- Ca3Mg2Al7, (100) film, about 14 Å thick (on the ordered crystal's own axes), with Cd for the outermost Al: SCAN+rVV10 calculated band gap 0.0 eV
- orthorhombic Tl4Br3At (Cmmm), substitutional Zn on the Tl site (ZnTl) (next to 2 At and 4 Br), 1/16 substitution: RS-DDH (remark: doubtful) calculated widest DOS gap near the Fermi level EF 1.325 eV